We ran ωB97X-D3(BJ) on the reactant complex of the gas-phase ligand exchange MoO2F2 + SiH3N(CH3)2 → MoO2(N(CH3)2)F + SiH3F (singlet) and found that its Si-F distance (bond that the reaction forms) is 2.73 Å and its Si-F Mayer bond order (bond that the reaction forms) is 0.04. When the [MoO2(C6H4NO2)(OH)(H2O)] species in an aqueous medium (distorted octahedral, singlet, ligand bound by 1 carboxyl O and 1 ring N; ligand, in any protonation state: picolinate) is calculated with B3LYP-D4/C-PCM with no outer waters, the bond length from Mo to the ligand's carboxyl O is 2.051 Å, the bond length from Mo to the ligand's ring N is 2.318 Å, the shortest bond length from Mo to oxo is 1.697 Å, the longest bond length from Mo to oxo is 1.710 Å, the bond length from Mo to hydroxide is 1.901 Å and the bond length from Mo to water is 2.400 Å. When the reaction O-H* + O-ZnEt* → (O)2Zn* + C2H6 (later ligand exchange; following O-H* + ZnEt2 → O-ZnEt* + C2H6; the grafted Zn is bonded to one O and one OH of the surface) on hydroxylated monoclinic HfO2(-111) with 2.3 terminal and 2.3 bridging OH/nm² (periodic surface cell, 1.31 nm²) is calculated with transition-state theory on ωB97M-V//r2SCAN+rVV10 (remark: r2SCAN+rVV10 missed its lab check on barriers), the log10 of the rate constant of crossing the barrier in s⁻¹ (100 °C) is -12.4, the log10 of the rate constant of crossing the barrier in s⁻¹ (200 °C) is -7.2, the log10 of the rate constant of crossing the barrier in s⁻¹ (300 °C) is -3.7 and the log10 of the rate constant of crossing the barrier in s⁻¹ (400 °C) is -1.3. We ran PBEsol on r2SCAN geometries on an additional potassium atom in the amorphous Ta36Si14N50 matrix (initial guess: largest voids, structure relaxed, mean across sites) (remark: not checked against measurements; a learned potential made the glass; the glass settled further at some sites) and found that its solution energy (against bulk K) is 0.85 eV. When randomly distributed P_Cu substitutional defects in Cu (copper) [Fm-3m] (c = 12.0/100 per lattice site) is calculated with GGA-PBEsol, the root-mean-square displacement of the atoms from their lattice sites is 0.11 Å and the largest principal strain against the perfect crystal at equal volume (in any cell, uncertain by up to 2 points) is 0.7 %. When S trapped at a vacancy of Al in TiAl [P4/mmm] (S next to 8 Ti and 4 Al) is calculated with RPBE on rescaled r2SCAN geometries (remark: not checked against measurements; run without spin, though r2SCAN would give the crystal moments), the binding energy of interstitial S to the vacancy (positive if they attract, without zero-point energy) is 2.81 eV and the binding energy of interstitial S to the vacancy (positive if they attract, with zero-point energy from r2SCAN) is 2.86 eV. When COOH* dissociation to CO* + OH* on TaSi2(10-12)-Si is calculated with rev-vdW-DF2 (remark: not checked against measurements), the reaction energy (each species adsorbed separately) is -0.90 eV. When interstitial Si in TiSi2 [Fddd] (Si-Si dumbbell on Si's site, lowest such form found, with a the shortest axis and c the longest) is calculated with r2SCAN + dilute-defect thermodynamics (remark: not checked against measurements), the effective (Arrhenius) formation energy at 300 °C (stoichiometric crystal) is 2.34 eV, the effective (Arrhenius) formation energy at 300 °C (0.2 at.% excess Si) is 1.27 eV and the effective (Arrhenius) formation energy at 300 °C (0.2 at.% excess Ti) is 3.12 eV. We ran r2SCAN+rVV10 on an antiparallel PtS2 bilayer undergoing an interlayer translation from the AbC AcB to the AbC BaC registry (vertical pressure P_z = 4 GPa, site labels in bottom-up order, uppercase anions) (remark: not checked against measurements) and found that its energy of a shear domain wall (Frenkel-Kontorova model) is 1.405 eV/nm, its energy of a tensile domain wall (Frenkel-Kontorova model) is 2.337 eV/nm and its width of a tensile domain wall (Frenkel-Kontorova model) is 3.53 nm. We ran ωB97M-V/SMD//B3LYP-D4 on H3O⁺-promoted acid hydrolysis of the Si-F bond of the halogen-etched Si model cluster SiH(SiH3)2-F in water (3 additional explicit water molecules, 1 M etchant, associative mechanism) (remark: this method missed its lab check; probably too high, as the hydronium must stay beside the bond) and found that its Gibbs energy of the reactant complex relative to the separated reactants (25 °C) is 34.1 kJ/mol, its Gibbs energy of the intermediate relative to the separated reactants (adduct, 25 °C) is 57.4 kJ/mol, its Gibbs energy of the second transition state relative to the separated reactants (Si-F breaks and 2 H transfers, 25 °C) is 87.1 kJ/mol and its Gibbs energy of the product complex relative to the separated reactants (25 °C) is 69.0 kJ/mol. When grain boundary diffusion of Ge along the Σ5 (310)[001] symmetric tilt grain boundary in fcc Au is calculated with r²SCAN (remark: this method missed its lab check), the migration barrier of the pair of substitutional Ge and a vacancy on Au sites (along [001]) is 0.40 eV and the migration barrier of the pair of substitutional Ge and a vacancy on Au sites (along [1-30]) is 0.40 eV. When charge-compensated W-doped polar orthorhombic HfO2 (Pca2_1) with W on 12.5% and vacancies on 6.25% of the cation sites (zero stress, single Hf26W4O64 SQS, single domain, axis 1 ∥ long axis, axis 3 ∥ P (fluorite reference)) is calculated with DFT-LDA (remark: not checked against measurements), the elastic constant C44 is 75 GPa, the elastic constant C55 is 70 GPa and the elastic constant C66 is 110 GPa. We ran ωB97M-V//ωB97X-D3(BJ) on the gas-phase dissociative electron attachment e⁻ + ZrO(OH)2 → Zr(OH)2 + O⁻ (remark: not checked against measurements; a ground state's spin is unsure) and found that its thermochemical threshold energy at 0 K is 6.04 eV. When a surface O atom (bonded to H and Si, and to Zr of the adsorbate; donating an H bond to O; level with the adsorbate-free surface's top heavy atom) beside the adsorbed product of the step O-SiMe3* + ZrCl4 → O-ZrCl3* + SiMe3Cl (earlier: SiMe3(NMe2) binds at O-H and loses NMe2 as HNMe2) on (101) face of alpha-cristobalite SiO2 carrying 4.9 hydroxyls per square nanometre as single silanols (areal coverage of 0.61 per square nanometer) is calculated with r2SCAN ΔSCF on r2SCAN+rVV10 geometries (remark: its lab check passed, but had no case like this; the product may have lower forms), the core-level O 1s binding energy (from the vacuum level of the adsorbate-free surface, calibrated to one measured line) is 539.27 eV, the core-level O 1s binding-energy shift (relative to the substrate's own line) is 1.29 eV, the initial-state part of the O 1s shift (relative to the substrate's own line) is 1.18 eV and the final-state (screening) part of the O 1s shift (relative to the substrate's own line) is 0.11 eV. When an isolated neutral S–Ge atom pair (lowest electronic state found, relative to the separated-atom limit) is calculated with scalar-relativistic ωB97M-V (remark: not checked against measurements), the interaction energy (0.2 Å apart) is 9648.2 eV, the interaction energy (0.25 Å apart) is 5993.9 eV, the interaction energy (0.3 Å apart) is 3870.5 eV, the interaction energy (0.35 Å apart) is 2614.8 eV, the interaction energy (0.4 Å apart) is 1845.0 eV and the interaction energy (0.45 Å apart) is 1351.9 eV. When the gas-phase silylation Mo((CH3)3CN)2(N(CH3)2)2 + SiH4 → Mo((CH3)3CN)2(N(CH3)2)(SiH3) + HN(CH3)2 is calculated with ωB97M-V//ωB97X-D3(BJ), the Eckart tunneling factor at the highest transition state (100 °C) is 1, the Eckart tunneling factor at the highest transition state (200 °C) is 1, the Eckart tunneling factor at the highest transition state (300 °C) is 1 and the Eckart tunneling factor at the highest transition state (400 °C) is 1. When adsorbed BH2OC(CH3)(CHC(CH3)(O)) on Rh(211) is calculated with RPBE//rev-vdW-DF2 (remark: the same calculation in rev-vdW-DF2 missed its lab check; some starts fell apart, so it may be short-lived), the adsorption energy (negative if bound) is -0.46 eV and the formation energy (against BH3(g), H2O(g), CH4(g) and H2(g)) is 4.18 eV. When the gas-phase reaction InH2F → InH2 + F is calculated with a collision-limit estimate on PBE0-D3(BJ) (remark: not checked against measurements), the log10 of an upper bound on the high-pressure rate constant in s⁻¹ (200 °C) is -36.6, the log10 of an upper bound on the high-pressure rate constant in s⁻¹ (300 °C) is -27.4 and the log10 of an upper bound on the high-pressure rate constant in s⁻¹ (400 °C) is -20.8. When a self-standing TiO2(100) film of 6 cationic layers derived from the bulk brookite structure (indexed with a = 9.2 Å, b = 5.4 Å, c = 5.1 Å, coverage of 1 HCl per 28 Å² on each surface) is calculated with r2SCAN+rVV10 (remark: not checked against measurements), the change from the bulk in the spacing between cation layers 1 and 2 (counted from the surface, mean of both faces) is -1.6 %, the change from the bulk in the spacing between cation layers 2 and 3 (counted from the surface, mean of both faces) is 0.1 % and the change from the bulk in the spacing between cation layers 3 and 4 (counted from the surface, mean of both faces) is -0.6 %. We ran r2SCAN ΔSCF on r2SCAN+rVV10 geometries on a C atom (bonded to 3 H and O) of intact adsorbed MeOH on bare α-Al2O3(0001) (coverage 0.73 per nm²) (remark: not checked against measurements) and found that its core-level C 1s binding-energy shift (relative to C bonded to 3 H and O in gaseous MeOH) is 0.26 eV, its initial-state part of the C 1s shift (relative to C bonded to 3 H and O in gaseous MeOH) is 1.33 eV and its final-state (screening) part of the C 1s shift (relative to C bonded to 3 H and O in gaseous MeOH) is -1.07 eV. When a freestanding 0.45-nm-diameter nanowire oriented along the [010] direction of TiSi (titanium monosilicide) [Pnma] (wire stoichiometry Ti2Si2, 4 atoms in the 1D unit cell, temperature 300 K, axial current flow) is calculated with r²SCAN (remark: not checked against measurements; a lower magnetic state may have been missed; magnetic here, unlike the bulk, perhaps spuriously), the ballistic conductance (Fermi level shifted by -0.2 eV) is 1.14 G₀, the ballistic conductance (Fermi level shifted by -0.1 eV) is 1.59 G₀, the ballistic conductance (Fermi level shifted by +0.1 eV) is 1.99 G₀ and the ballistic conductance (Fermi level shifted by +0.2 eV) is 1.88 G₀. When a C_{As} center in ordered In0.75Al0.25As [P-43m] (ordered phase of the alloy) is calculated with HSE (remark: not checked against measurements), the highest stable charge is 0.00 e and the lowest stable charge is -1 e. We ran scalar-relativistic PBE0 on an isolated neutral Na–Na atom pair (lowest electronic state found, head-on collision, vs. center-of-mass energy) (remark: not checked against measurements) and found that its distance of closest approach (at 1 eV) is 1.877 Å, its distance of closest approach (at 3 eV) is 1.578 Å, its distance of closest approach (at 10 eV) is 1.267 Å, its distance of closest approach (at 30 eV) is 1.027 Å, its distance of closest approach (at 100 eV) is 0.782 Å and its distance of closest approach (at 300 eV) is 0.516 Å. When the gas-phase reaction GaEt3(PMe3) → GaEt3 + PMe3 is calculated with PBE0-D3(BJ) (remark: this method missed its lab check), the bond dissociation enthalpy at 298 K is 86.3 kJ/mol and the reaction entropy at 298 K and 1 bar is 171 J/(mol K). When a Ga atom (bonded to 4 O; 3.97 Å from the defect) at an O vacancy (charge +2; the missing O was bonded to 2 In and 2 Zn; nearest metals Zn at 1.7 Å, In at 2.6 Å, Ga at 3.0 Å, Zn at 3.1 Å and Zn at 3.2 Å) in amorphous In-Ga-Zn oxide (In:Ga:Zn = 1:1:2) is calculated with r²SCAN (remark: not checked against measurements; a learned potential made the glass; includes a lasting rearrangement of the glass; without the cell's charged background, about 0.2 eV higher per unit of positive charge; with the core hole its sign may differ), the initial-state Ga 1s binding-energy shift (relative to its element's mean in the defect-free film) is 0.19 eV and the initial-state Ga 1s binding-energy shift (relative to the same atom without the defect) is 0.09 eV. We ran r2SCAN+rVV10//rev-vdW-DF2 on the reaction Mo((CH3)3CN)2Cl2* → Mo((CH3)3CN)Cl2* + (CH3)3CN* on Mo(110) (remark: this method puts whole depositions too far uphill; a bond is so stretched that an adsorbate may be little more than its pieces) and found that its reaction energy (each species adsorbed separately) is -0.64 eV. When an O atom (bonded to 1 Ga and 2 Zn; 2.92 Å from the defect) at an O vacancy (charge 0; the missing O was bonded to 2 Ga and 1 Zn; nearest metals Ga at 1.5 Å, Ga at 1.6 Å, Zn at 2.0 Å, Zn at 2.7 Å and Zn at 3.6 Å) in amorphous gallium zinc oxide with an atomic Ga:Zn ratio of 1:2 is calculated with HSE06 on r2SCAN geometries (remark: such values missed their lab check; a learned potential made the glass), the quadrupole coupling C_Q of ¹⁷O is 5.46 MHz. When a metal with a share of the trapped electrons at an O vacancy (charge 0) in amorphous indium gallium oxide with an atomic In:Ga ratio of 3:1 is calculated with LAK ΔSCF on r2SCAN geometries (remark: not checked against measurements; a learned potential made the glass; some sites may ionize in a larger cell; some sites aren't minima in HSE06; some sites include a lasting rearrangement of the glass), the core-level In 3d binding-energy shift (relative to its element's mean in the defect-free film, mean over the 5 sites where it's bonded to 5 O) is -0.31 eV. We ran r²SCAN on an additional thallium atom in the amorphous Si3N4 matrix (q = +1, mean over supercells) (remark: not checked against measurements; a learned potential made the glass; the guest binds to a flaw of the glass in some cells; a lower path may be missing) and found that its barrier to migrate 10 Å from its lowest site is 6.26 eV. When V_O–N complex near the a-HfO2/a-InGa3Zn2O8 interface (5.8 angstroms inside the HfO2 (amorphous) from interface 1) is calculated with HSE (remark: one site in one model), the net spin moment (charge state -1) is 0.00 μB, the length of the N atom's shortest bond, to Hf (charge state -1) is 1.998 Å and the intrinsic atomic orbital (IAO) charge of the N atom (charge state -1) is -0.91 e. We ran dielectric-dependent r2SCAN hybrid on r2SCAN geometries on the vacancy Frank partial in CdTe (cadmium telluride) [F-43m] (Burgers vector b = 1/3⟨111⟩, dislocation line ∥ ⟨110⟩, stacking fault plane (111), most stable core found, periodic dipole array, core–core distance 22 Å) (remark: the same calculation in HSE06 missed its lab check) and found that its highest filled level above the bulk valence band (over both cores, with a bulk gap of 1.82 eV) is 0.86 eV and its lowest empty level above the bulk valence band (over both cores, with a bulk gap of 1.82 eV) is 1.79 eV. When the aqueous cleavage of the Si-H bond of Si(SiH3)(OH)2-H (a cluster model of silicon) by water (3 further explicit waters, in pure water, associative path) is calculated with r2SCAN-D4/SMD//B3LYP-D4 (remark: this method missed its lab check; in ωB97M-V/SMD it lies below a neighboring minimum, so is no barrier from that side), the Gibbs energy of the first transition state relative to the separated reactants (Si-O forms and 2 H transfers, 25 °C) is 68.6 kJ/mol.